First-principles data

[PBEsol ΔSCF on r2SCAN+rVV10 geometries] bare NiAl(110), surface Ni atom (bonded to 6 Al and 4 Ni, and to Zr of the adsorbate; 0.2 Å below the adsorbate-free surface's top heavy atom) beside intact adsorbed ZrCl4, coverage 1.08 per nm² (remark: its lab check passed, but had no case like this): Ni 2p3/2 binding energy (referenced to the Fermi level, calibrated to one measured line) = 853.43 eV, Ni 2p3/2 CLS relative to the substrate component = 0.56 eV